Computed values

With PBEsol+SOC, we obtain for Ti4MoIr3 in I4/mmm an electron-phonon resistivity at 300 K of 39 uOhm cm. Calculations on orthorhombic Co3Ir in Imm2, orthorhombic with PBEsol yield an electron-phonon resistivity at 300 K of 17 uOhm cm.